Calculated properties

## Al8Mo3 in C2/m, Mo vacancy, cell with β = 101°
GGA-PBEsol results
remark: the same calculation in r2SCAN missed its lab check on diffusion in compounds; a lower path may exist
migration energy E<sub>m</sub> (∥ b): 3.64 eV
activation energy for diffusion along b (formation + migration), stoichiometric crystal at 300 °C: 5.29 eV
activation energy for b-axis migration, measured from the lowest-lying metastable configuration on the path: 3.29 eV
migration barrier along c: 4.22 eV
defect formation energy plus migration barrier along the c axis, stoichiometric crystal at 300 °C: 5.87 eV

## zinc-blende GeSi in F-43m, Al on Si's site
r2SCAN meta-GGA results
Bader charge of the Al atom in charge state -1: 1.98 e

## Si(001)/SiO<sub>2</sub> system, Si dangling bond (backed by three Si, a model of the Pb1 centre) with Al in place of the Si near the interface, 0.7 Å into the Si from interface 2
r2SCAN meta-GGA results
remark: one site in one model; shallow levels aren't counted
stable charge q for E<sub>V</sub> ≤ E<sub>F</sub> ≤ E<sub>C</sub> of Si: 0.00 e

## tetragonal PbTiO<sub>3</sub>(001) film (space group P4mm) between two short-circuited SrO-terminated SrRuO<sub>3</sub>(001) electrodes, 17 cation planes thick, ending in TiO2, cubic perovskite SrRuO3 strained to fit the film, abrupt single-domain model, with Sn in place of all the outermost cations at its top interface, polarized toward the top interface
r2SCAN+rVV10 results
remark: not checked against measurements; sensitive to spin; a band edge is near the Fermi level in r2SCAN+rVV10, so carriers may spill into the film
through-thickness electric field in the film (positive along P, negative against it): -4.0 MV/cm

## aqueous cleavage of the Sn-O bond of Sn(OH)3-OIn(OH)2(H2O) (a cluster model of an oxide of In, Ga, Zn or Sn, such as IGZO or ITO) by water, 3 further explicit waters, in pure water, hydrolysis
LC-ωPBE-D3(BJ)/SMD//B3LYP-D4 results
remark: this method missed its lab check; the metal has fewer neighbors than in many solids, so may react far more easily than its film; the metal may hold too few waters; ωB97M-V's barriers on metals are below measured ones; forms with a further bridge, which can be much lower, were left out
maximum Gibbs energy rise from the reactants or any minimum to a later transition state at 25 °C: 50.2 kJ mol⁻¹
log₁₀(k<sub>TST</sub>/s⁻¹) per bond (pure H₂O, 25 °C): 4.0

## aqueous-phase ligand exchange [Cu(H<sub>2</sub>O)<sub>4</sub>]⁺ + SO<sub>3</sub>²⁻ → [Cu(SO<sub>3</sub>)(H<sub>2</sub>O)]⁻ + 3 H<sub>2</sub>O, ligand, in any protonation state: sulfite
ωB97M-V/SMD//B3LYP-D4 with no outer waters results
remark: this method missed its lab check; the method's mean absolute error on like measurements is 8.1 log units
log10 of the association constant at 25 °C: 13.7
ΔG°_rxn(25 °C): -78.0 kJ mol⁻¹

## amorphous Al2O3 with 7.2 OH per nm², Mo(CO)6 adsorbed on a full inhibitor layer of benzotriazole (bound by benzotriazole + OH* → C6H4N3* + H2O; 3.6 per nm²), 1.11 nm² cell
r2SCAN+rVV10 results
remark: one patch of a glass that a learned potential made; the slab has a lower form
shortest distance from the molecule's C to an inhibitor's H: 2.75 Å
z-position of the precursor Mo relative to the top heavy atom of the undisturbed layer: 1.8 Å
total Bader charge of the adsorbed molecule: -0.04 e

## (101) face of alpha-cristobalite SiO<sub>2</sub> carrying 4.9 hydroxyls per square nanometre as single silanols, C atom (in C4H13N2Si; bonded to 3 H and N; one of 4 alike) of the adsorbed product of the step O-H* + SiH(NMe2)3 → O-SiH(NMe2)2* + HNMe2, coverage 0.61 per nm²
HSE06 ΔSCF on r2SCAN+rVV10 geometries results
remark: its lab check passed, but had no case like this; the product may have lower forms
C 1s binding energy (referenced to the vacuum level of the adsorbate-free surface, calibrated to one measured line): 291.23 eV